We ran HISS on the (110) surface of Y4ScAu5 in P4/mmm (7.4 Å film) and found that its density of electronic states g(E) within roughly 0.2 eV on either side of the Fermi level is 0.696 states/eV per atom.

We ran GGA-PBEsol on a (101)-oriented film of Pt$_{3}$Ga (ca. 9 Å thick, outermost platinum exchanged for palladium) and found that its density of electronic states g(E) within roughly 0.2 eV on either side of the Fermi level is 0.708 states/eV per atom.

We ran HSE on the (110) surface of CaSc4Ga5 in P4/mmm (4.8 Å film) and found that its density of electronic states g(E) within roughly 0.2 eV on either side of the Fermi level is 0.413 states/eV per atom.

We ran MS-B86bl on Ca$_{3}$AgGa$_{3}$Sn$_{2}$ in P$\bar{6}$2m and found that its density of electronic states g(E) within roughly 0.2 eV on either side of the Fermi level is 0.251 states/eV per atom.